Calculations on SiO2/Si(110) abrupt interface with Al substituted for Si (impurity sheet density 0.8×10¹⁴ cm⁻²) with DFT-r2SCAN (remark: an idealized interface; this method failed its lab check) yield a segregation energy from bulk Si of -0.71 eV.
With DFT-r2SCAN, we obtain for type-B NiSi2(111)/Si(111) contact with Pt dopant on the interfacial Ni site (impurity sheet density 1.95×10¹⁴ cm⁻²) (remark: an idealized interface; this method failed its lab check) an E(solute at interface) − E(solute in bulk NiSi2) of -0.24 eV and a Schottky barrier height change for electrons relative to the clean interface of -0.03 eV.
Calculations on C49-TiSi2(021)/Si(110) interface with La substituted for Ti (impurity sheet density 0.6×10¹⁴ cm⁻²) with DFT-r2SCAN (remark: the contact is strongly strained; an idealized interface; this method failed its lab check) yield an interface segregation energy relative to bulk C49-TiSi2 of -3.28 eV.
With DFT-HSE06, we obtain for phosphorus substituted for arsenic at the interface of In0.5Al0.5As grown on In0.5Ga0.5As(001) (impurity sheet density 1.44×10¹⁴ cm⁻²) an E(solute at interface) − E(solute in bulk In0.5Ga0.5As) of -0.06 eV, an E(solute at interface) − E(solute in bulk In0.5Al0.5As) of 0.00 eV, a partitioning energy (bulk In0.5Al0.5As minus bulk In0.5Ga0.5As) of -0.06 eV and a change in band lineup (In0.5Al0.5As minus In0.5Ga0.5As) of 0.00 eV.
With DFT-r2SCAN, we obtain for Ge in place of Si at the interface of CoSi2(110) on Si(110) (1.59×10¹⁴ per cm²) (remark: the contact is strongly strained; an idealized interface; this method failed its lab check) a segregation energy from bulk Si of -0.01 eV, an E(solute at interface) − E(solute in bulk CoSi2) of -0.67 eV and a site energy inside CoSi2 with respect to that inside Si of 0.66 eV.
With DFT-r2SCAN, we obtain for Ru_Ni at the NiSi(010)/Si(001) interface (impurity sheet density 1.69×10¹⁴ cm⁻²) (remark: an idealized interface; this method failed its lab check) an E(solute at interface) − E(solute in bulk NiSi) of -0.35 eV and a Schottky barrier height change for electrons relative to the clean interface of 0.08 eV.
Calculations on (110)-oriented WSi2 contact on (111)-oriented silicon, with antimony substituted for silicon at the interface (impurity sheet density 1.95×10¹⁴ cm⁻²) with DFT-HSE06 (remark: a nearly equal site gives another shift; the contact is strongly strained; an idealized interface; the same calculation in r2SCAN failed its lab check) yield a segregation energy from bulk Si of -0.71 eV, an E(solute at interface) − E(solute in bulk WSi2) of -2.67 eV and a site energy inside WSi2 with respect to that inside Si of 1.96 eV.
Calculations on B in place of Si at the interface of C54-TiSi2(311) on Si(111) (0.43×10¹⁴ per cm²) with DFT-r2SCAN (remark: another sort of site lies lower; a nearly equal site gives another shift; the contact is strongly strained; the reference site may not be converged; an idealized interface; this method failed its lab check) yield a segregation energy from bulk Si of -0.54 eV and an E_seg (bulk C54-TiSi2 → interface) of -1.62 eV.
Calculations on C_Si at the C49-TiSi2(021)/Si(110) interface (impurity sheet density 0.6×10¹⁴ cm⁻²) with DFT-r2SCAN (remark: the contact is strongly strained; an idealized interface; this method failed its lab check) yield a segregation energy from bulk Si of -0.87 eV and an interface segregation energy relative to bulk C49-TiSi2 of -1.48 eV.
Calculations on substitutional Te on the Si site at the GaP/Si(001) interface (impurity sheet density 0.84×10¹⁴ cm⁻²) with DFT-r2SCAN yield a segregation energy from bulk Si of -0.07 eV.
Calculations on (110)-oriented MoSi2 contact on (001)-oriented silicon, with indium substituted for silicon at the interface (impurity sheet density 0.56×10¹⁴ cm⁻²) with DFT-r2SCAN (remark: an idealized interface; this method failed its lab check) yield a segregation energy from bulk Si of -1.25 eV, an E(solute at interface) − E(solute in bulk MoSi2) of -1.81 eV and a Schottky barrier height change for electrons relative to the clean interface of -0.01 eV.
Calculations on Ge replacing Ga or In at the interface of In0.5Ga0.5As grown on InP(001) (impurity sheet density 0.72×10¹⁴ cm⁻²) with DFT-r2SCAN yield an E(solute at interface) − E(solute in bulk InP) of -0.17 eV and an E(solute at interface) − E(solute in bulk In0.5Ga0.5As) of 0.07 eV.
Calculations on Al(001) contact on As-terminated GaAs(001) with As replaced by Se at the interface (impurity sheet density 1.56×10¹⁴ cm⁻²) with DFT-HSE06 (remark: the reference site may not be converged; an idealized interface; the same calculation in r2SCAN failed its lab check on Si and Ge) yield an E(solute at interface) − E(solute in bulk GaAs) of -1.01 eV.
With DFT-r2SCAN, we obtain for interstitial O at the NiSi(001)/Si(001) interface (impurity sheet density 1.12×10¹⁴ cm⁻²) (remark: another sort of site lies lower; the contact is strongly strained; an idealized interface; this method failed its lab check) a segregation energy from bulk Si of -0.98 eV, an E(solute at interface) − E(solute in bulk NiSi) of -3.15 eV and a site energy inside NiSi with respect to that inside Si of 2.17 eV.
Calculations on Al in place of Ga or In at the interface of TiN(001) on In0.5Ga0.5As(001) (1.44×10¹⁴ per cm²) with DFT-r2SCAN (remark: an idealized interface; this method failed its lab check on Si and Ge) yield an E(solute at interface) − E(solute in bulk In0.5Ga0.5As) of -0.10 eV.
Calculations on B in place of Ge at the interface of GeO2 on Ge(001) (1.55×10¹⁴ per cm²) with DFT-HSE06 (remark: a lone dopant may differ; an idealized interface; this method failed its lab check) yield a segregation energy from bulk Ge of -2.44 eV.